Computed values

BaAg$_{4}$TeSe$_{2}$ [R-3m] by HSE => theoretical minimum direct band gap 0.43 eV
AgNCl [Fddd] by HSE => theoretical minimum direct band gap 3.57 eV
Pb2PdBr6 [P21/c] by HSE => theoretical minimum direct band gap 2.16 eV
RbGd$_{2}$F$_{7}$ [C2/m] by GGA-PBE => theoretical minimum direct band gap 3.84 eV